Computed values

[MS2] Au2TlY (#225) (remark: doubtful: it includes the strain energy of another functional's geometry): ΔEf = -0.62 eV atom⁻¹
[PBE] B1 zirconium monocarbide: single-crystal elastic constant C44 = 154.3 GPa, ν (Hill average) = 0.204, longitudinal wave speed cL in a polycrystal = 8.213 km/s, transverse sound velocity vt of the polycrystalline aggregate = 5.009 km/s, elastic Debye temperature θD = 699.0 K; vs experimental value: C44 159.3 GPa (single crystal, 298 K, carbon-deficient, ZrC0.89 to ZrC0.94), Poisson's ratio 0.192, longitudinal speed of sound 8.24 km/s (298 K), Debye temperature 587 K (diffraction)
[PBE] PdAu3Sn (P3m1), -2.25% biaxial strain in the (0001) plane: electronic density of states near the Fermi level (within about 0.2 eV) = 0.444 states/eV per atom, energy difference ΔE with respect to the unstrained lattice = 8.208 meV/atom, direction-averaged in-plane stress σip (positive for tension) = -2.835 GPa
[PBE] Pt5Ga3 (Cmmm), at 15 GPa: electronic density of states near the Fermi level (within about 0.2 eV) = 0.329 states/eV per atom
[PBEsol] Y2Ti2O5S2 (YTOS) (#139), at 8 GPa (remark: without LO-TO splitting): highest Γ-point phonon frequency = 931 cm⁻¹
[MACE-MPA-0 (machine-learned potential)] N3NbTa5 (#8), -1% biaxial strain in the (001) plane: average volume per atom = 13.5 Å3/atom
[SevenNet-0 (machine-learned potential)] Ge2O6TiZr (#160), -2.4% uniaxial strain along [0001]: average volume per atom = 13.6 Å3/atom
[r2SCAN] HfO8TiZr2 (#121), -1% biaxial strain in the (110) plane: energy difference ΔE with respect to the unstrained lattice = 0.976 meV/atom, direction-averaged in-plane stress σip (positive for tension) = -1.498 GPa
[PBE] CLi (#71), +2% biaxial strain in the (001) plane, other dimensions held: avg. NN distance rNN = 1.747 Å, shortest center-to-vertex distance in the C coordination polyhedron = 1.260 Å, first-shell C bond distance (max.) = 1.260 Å
[MACE-MPA-0+D3(BJ) (machine-learned potential)] InLiO6P2 (#5): minimum optical phonon frequency ω_min at the Γ point (imaginary modes negative) = -148.7 cm⁻¹
[HSE06] baddeleyite titania, +3% biaxial strain in the (100) plane, other dimensions held: calculated band gap Eg = 3.81 eV; vs experimental value: unstrained TiO2 (anatase, I41/amd): band gap 3.2 eV
[PBE+D3] wurtzite MgO (P63mc), on the lattice of ZnO: single-crystal elastic constant C33 = 167.9 GPa, single-crystal elastic constant C44 = 45.19 GPa, ν (Hill average) = 0.343, longitudinal wave speed cL in a polycrystal = 8.107 km/s, transverse sound velocity vt of the polycrystalline aggregate = 3.967 km/s, elastic Debye temperature θD = 578.4 K; vs experimental value: MgO (phase not stated): Poisson's ratio 0.18 (zero pressure); unstrained MgO (Fm-3m): transverse speed of sound 6.04 km/s (isotropic average), Debye temperature 940 K; unstrained MgO (rock salt, Fm-3m): longitudinal speed of sound 9.707 km/s (300 K, Hill average of single-crystal elastic constants, ultrasonic pulse)